Simulation summary

* hafnium diboride in P6/mmm, fixed TaB2 cell: vdW-DF-cx N(E) within ~0.2 eV of E_F 0.098 states/eV per atom